[r²SCAN+rVV10] Ag(001) on La-ended La2SiO5(010) (X1 oxyorthosilicate structure) (remark: this method failed a lab check: a work of adhesion's change between two substrates): W_sep = 0.65 J/m^2, W_ad (capped at 2γ_metal) = 0.65 J/m^2, angle of contact = 120 °
[r²SCAN+rVV10] TiAl3(112) deposited on monoclinic Al2O3(100) (remark: this method failed a lab check: work of separation): W_sep = 0.54 J/m^2
[r²SCAN+rVV10] CdSnAs2(100)/AlInAs2(001) [zincblende (100)], fit 4 (remark: not checked against measurements): valence band offset E_v(film) − E_v(substrate) = 0.16 eV, conduction band offset E_c(film) − E_c(substrate) = -0.97 eV
[r²SCAN+rVV10] P63/mmc BaAgSb(10-10) on F-43m ZnTe(110): W_sep = 0.38 J/m^2, closest atomic contact across the interface = 2.57 Å, interface dipole = -0.56 eV
[r²SCAN with HSE06 band edges] LaGa2/InGaAs2(110) Schottky junction (remark: this method failed its lab check): φ_Bn = -0.18 eV, φ_Bp = 0.69 eV
[r²SCAN+rVV10 with HSE06 band edges] P63mc InN(0001)A on R3m InSe(0001): valence band offset E_v(film) − E_v(substrate) = -1.05 eV, conduction band offset E_c(film) − E_c(substrate) = -1.49 eV
[r²SCAN+rVV10] Cu3NbSe4(110) deposited on WSe2(0001): W_sep = 0.33 J/m^2, closest atomic contact across the interface = 2.37 Å, interface dipole = 0.55 eV
[r²SCAN+rVV10 with HSE06 band edges] ZrSiTe–ML h-BN interface: φ_Bn = 3.701 eV, φ_Bp = 1.92 eV
[r²SCAN+rVV10] R-3m B13C2(01-12) on Pmc21 AlGaN2(100) [wurtzite (11-20)] (remark: this method failed a lab check: work of separation): W_sep = 4.13 J/m^2
[r2SCAN] crystalline Pt3Ir–a-Al2O3 interface, with 2 O/nm² at the interface (remark: a learned potential made the glass): metal work function after separation from the dielectric = 6.091 eV, unrelaxed W_ad = 1.574 J/m^2
[r2SCAN] MoSi2/Si(111) Schottky junction, with segregated Pd: interfacial energy = 1.31 J/m^2
[r²SCAN with hybrid band edges] a-Si0.7Sr0.3O1.7/4H-SiC (remark: a learned potential made the glass; this method failed a lab check: barrier for electrons): electron tunneling barrier = 2.14 eV